Simulation summary

* amorphous indium zinc oxide with an atomic In:Zn ratio of 5:1, In atom (bonded to 5 O; 3.79 Å from the defect) at an O vacancy holding one H (charge +1; as H on metal; the missing O was bonded to 3 In; nearest metals In at 2.0 Å, In at 2.3 Å, In at 2.3 Å, Zn at 3.0 Å and In at 3.4 Å): r²SCAN (remark: such values missed their lab check, which had only other elements; a learned potential made the glass) indium-115 quadrupolar coupling C_Q 135 MHz, ηQ 0.48
* amorphous indium zinc oxide with an atomic In:Zn ratio of 2:1, In atom (bonded to 6 O at 2.11 to 2.25 Å), defect-free, quenched sample 7: LAK on r2SCAN geometries (remark: such values missed their lab check, which had only other elements; a learned potential made the glass) indium-115 quadrupolar coupling C_Q 119 MHz
* amorphous In-Ga oxide (In:Ga = 2:1), In atom (bonded to 6 O at 2.06 to 2.44 Å), defect-free, quenched sample 7: r2SCAN with semicore states (remark: such values missed their lab check, which had only other elements; a learned potential made the glass) indium-115 quadrupolar coupling C_Q -210 MHz
* a-In–Ga–Zn–O with cation ratio In:Ga:Zn = 3:2:1, In atom (bonded to 5 O; 3.67 Å from the defect) at an O vacancy holding one H (charge -1; as H on metal; the missing O was bonded to 4 In; nearest metals In at 1.9 Å, In at 2.1 Å, In at 2.4 Å, In at 2.9 Å and Ga at 3.5 Å): LAK on r2SCAN geometries (remark: such values missed their lab check, which had only other elements; a learned potential made the glass; it may ionize in a larger cell; metals trap two of the electrons, and in HSE06 such forms are almost never as stable as charge +1) indium-115 quadrupolar coupling C_Q 257 MHz
* a-In–Ga–Zn–O with cation ratio In:Ga:Zn = 3:1:1, In atom (bonded to 5 O; to 6 O without the defect; 2.63 Å from the defect) at an O vacancy holding one H (charge -1; as H on metal; the missing O was bonded to 4 In; nearest metals In at 2.1 Å, In at 2.1 Å, In at 2.5 Å, In at 2.6 Å and In at 2.8 Å): r²SCAN (remark: such values missed their lab check, which had only other elements; a learned potential made the glass; it may ionize in a larger cell; metals trap two of the electrons, and in HSE06 such forms are almost never as stable as charge +1) indium-115 quadrupolar coupling C_Q 228 MHz, ηQ 0.58